Simulation summary

## Ru2Ir [Immm]
SCAN results
remark: doubtful: it includes the strain energy of another functional's geometry
formation energy: 0.02 eV per atom

## Au3Cu3In2 [Amm2, no. 38]
PET-OMAD-S (machine-learned potential) results
formation energy: -0.06 eV per atom

## Ag2Cu3NiSn2 [R3m, no. 160]
LDA results
remark: doubtful: it includes the strain energy of another functional's geometry
formation energy: 0.13 eV per atom

## PdCoSi [P-62m, no. 189]
PBEsol results
remark: doubtful: it includes the strain energy of another functional's geometry
formation energy: -0.55 eV per atom

## Ru3Cu [P-6m2, no. 187]
BLYP results
remark: doubtful: it includes the strain energy of another functional's geometry
formation energy: 0.17 eV per atom

## CsRbCl2 [P4/mmm]
PET-MAD-S 1.6 (machine-learned potential) results
formation energy: -2.24 eV per atom

## NbSiC2 [P3m1, no. 156]
LAK results
remark: doubtful: it includes the strain energy of another functional's geometry
formation energy: -0.07 eV per atom

## Hf2ZrTiN4 [P2/m, no. 10]
optB88-vdW results
remark: doubtful: it includes the strain energy of another functional's geometry
formation energy: -2.12 eV per atom

## Fe2PBr [P4mm, no. 99], in the ferromagnetic phase
LDA results
remark: doubtful: it includes the strain energy of another functional's geometry
formation energy: -0.11 eV per atom

## AlSb [P4/mmm]
PET-OMat-S (machine-learned potential) results
formation energy: 0.27 eV per atom
lab value: AlSb (cubic, F-43m): formation enthalpy = -50.2 kJ/mol (298 K)

## Ge8STe7 [Pmmm, no. 47]
PBEsol results
formation energy: -0.09 eV per atom

## TiSi3C4 [R3m, no. 160]
r2SCAN+rVV10 results
remark: doubtful: it includes the strain energy of another functional's geometry
formation energy: -0.28 eV per atom